DFT results

crystal, space group, method, result
tetragonal Fe-Ni-Pt compound Fe2NiPt, P4/mmm, SCAN+rVV10, formation energy from the elements -0.35 eV atom⁻¹
monoclinic Zn3Cd3SSe5, Cm, MACE-MPA-0 (machine-learned potential), minimum optical phonon frequency ω_min at the Γ point (imaginary modes negative) 34.63 cm-1
tetragonal Mg-Sc-Ta compound Mg2Sc2Ta, I4/mmm, r2SCAN meta-GGA, "near-Fermi-level density of states (DOS, window half-width ≈ 0.2 eV) 0.896 states/eV per atom"
trigonal RhSrO6I, P312, HSE06 hybrid DFT, volume per atom 13.9 Å³/atom
rhombohedral Cu3LiNaKP2, R3m, vdW-DF-cx, volume per atom 18.3 Å³/atom
Lu2Si2Se7, C2/m, MACE-MPA-0 (machine-learned potential), volume per atom 28.5 Å³/atom
Ti4NbN5, I4/mmm, MACE-MPA-0 (machine-learned potential), formation energy from the elements -1.61 eV atom⁻¹
tetragonal Ag-Au-Cu-In compound AgAuCu2In8, I4/mmm, AM05, theoretical E_g 0.00 eV